First-principles data

- MgScZrIr in F-43m, Ti substituting for Sc, 25% Ti: DFT-r2SCAN unit-cell parameter a 6.664 Å, average of the 8 shortest interatomic distances from the doping site 2.808 Å, change in cell volume per atom -1.600 %
- SnGe3Se8 in C2, P substituting for Se (site 4 of 4), 1 in 24: DFT-r2SCAN unit-cell parameter a 8.431 Å, b-axis lattice constant 9.785 Å, lattice parameter c 8.451 Å, average of the 2 shortest interatomic distances from the doping site 2.426 Å, change in cell volume per atom -1.031 %
- RuMoNbC in P-6m2: DFT-r2SCAN unit-cell parameter a 3.025 Å, lattice parameter c 13.44 Å
- Au9Mg2 in P-1: DFT-r2SCAN unit-cell parameter a 4.095 Å, b-axis lattice constant 6.520 Å, lattice parameter c 7.710 Å
- Ga2NP in Cm: DFT-HSE06 unit-cell parameter a 12.95 Å, b-axis lattice constant 3.528 Å, lattice parameter c 6.100 Å, density ρ 4.943 g cm⁻³, mean nearest-neighbor separation 2.075 Å, β angle of the conventional unit cell 117.2 deg
- Y4CS3 in I4/mmm, P substituting for S (site 1 of 2), 1 in 12: DFT-r2SCAN unit-cell parameter a 5.456 Å, lattice parameter c 10.90 Å, average of the 6 shortest interatomic distances from the doping site 2.783 Å, change in cell volume per atom 0.505 %
- Al2Ru in Fddd, Tl-for-Al substitution, 3.12% Tl: DFT-r2SCAN unit-cell parameter a 4.730 Å, b-axis lattice constant 8.022 Å, lattice parameter c 8.814 Å, average of the 10 shortest interatomic distances from the doping site 2.739 Å, change in cell volume per atom 1.394 %
- Hf2VC3 in P-3m1: DFT-r2SCAN unit-cell parameter a 3.175 Å, lattice parameter c 7.726 Å
- Al6BAs7 in R3m, Be-for-B substitution, 1 in 4: DFT-r2SCAN unit-cell parameter a 3.946 Å, lattice parameter c 67.88 Å, mean dopant–nearest-neighbour distance 2.189 Å, change in cell volume per atom 0.610 %
- Au2TaZr7C4As2 in P3m1, middle pair: DFT-r2SCAN unit-cell parameter a 6.784 Å, lattice parameter c 13.20 Å, d_min(Ta–Ta) 4.471 Å
- In2Ba3As4 in C2/m, Cd-for-In substitution, 1 in 6: DFT-r2SCAN unit-cell parameter a 15.06 Å, b-axis lattice constant 4.435 Å, lattice parameter c 10.18 Å, average of the 4 shortest interatomic distances from the doping site 2.798 Å, change in cell volume per atom -1.417 %
- AlCo4La in P-6m2: DFT-PBEsol unit-cell parameter a 5.116 Å, lattice parameter c 3.814 Å
- Sc2Se2Te in Immm: DFT-HSE06 unit-cell parameter a 3.971 Å, b-axis lattice constant 5.366 Å, lattice parameter c 12.67 Å
- Pt4Cr in C2/m, Zn-for-Pt substitution (site 1 of 2), 1 in 24: DFT-PBEsol unit-cell parameter a 8.644 Å, b-axis lattice constant 3.856 Å, lattice parameter c 6.101 Å, average of the 12 shortest interatomic distances from the doping site 2.721 Å, change in cell volume per atom -0.326 %
- NiLaSrO4 in I4mm: DFT-r2SCAN unit-cell parameter a 3.822 Å, lattice parameter c 12.37 Å
- GaZn2Y3 in C2/m: DFT-r2SCAN unit-cell parameter a 8.739 Å, b-axis lattice constant 5.035 Å, lattice parameter c 6.192 Å, density ρ 5.695 g cm⁻³, mean nearest-neighbor separation 3.034 Å, mean interatomic distance between zinc and its 14 nearest neighbouring atoms 3.285 Å